GGA-PBEsol run on Ni3Al4 [C2/m] finished: lattice constant a = 11.29 Å, lattice parameter b = 3.841 Å, c = 4.752 Å, ρ_calc = 4.806 g cm⁻³, ⟨dNN⟩ = 2.392 Å, conventional-cell β = 107.7 deg